Within r2SCAN, NaLiSO₄ (sodium lithium sulfate) (Pnma, No. 62) is found to have a net magnetization of 0.00 μB per atom.
Na₂TlSbSe₃ (P2₁3, No. 198) was studied in r2SCAN+rVV10, where its net magnetization equals 0.00 μB per atom.
B2 TmCd was studied in r2SCAN (remark: 4f moments left out), where its net magnetization equals 0.00 μB per atom.
Within r2SCAN+rVV10, Au₂(SO₄)₃ (P4̄2c, No. 112) is found to have a net magnetization of 0.00 μB per atom.
Within r2SCAN, thortveitite-type magnesium diarsenate (C2/m, No. 12) is found to have a net magnetization of 0.00 μB per atom.
LuY(BO₃)₂ (R3̄, No. 148) was studied in r2SCAN, where its net magnetization equals 0.00 μB per atom.
Within r2SCAN, ZrRhSb (P6₃mc, No. 186) is found to have a net magnetization of 0.00 μB per atom.
Within r2SCAN+rVV10, monoclinic Cu2SiS3 (Cc) is found to have a net magnetization of 0.00 μB per atom.
ε-oxovanadium(V) phosphate (Cc, No. 9) was studied in r2SCAN, where its net magnetization equals 0.00 μB per atom.
Within r2SCAN, TbHgPb (Cmmm, No. 65) (remark: 4f moments left out) is found to have a net magnetization of 0.00 μB per atom.
Within r2SCAN, GeNbS₄ (Pm, No. 6) is found to have a net magnetization of 0.00 μB per atom.
LiCu5Br6 (P3m1) was studied in optB86b-vdW, where its net magnetization equals 0.00 μB per atom.
Within r2SCAN+rVV10, Bi2Po2S (R-3m) is found to have a net magnetization of 0.00 μB per atom.
GaSCl (Pnnm) was studied in vdW-DF3-opt2, where its net magnetization equals 0.00 μB per atom.
ordered Rb₀.₅Na₀.₅BH₄ (R3̄m, No. 166) was studied in r2SCAN+rVV10, where its net magnetization equals 0.00 μB per atom.
LiTl₂ScCl₆ (R3̄, No. 148) was studied in r2SCAN+rVV10, where its net magnetization equals 0.00 μB per atom.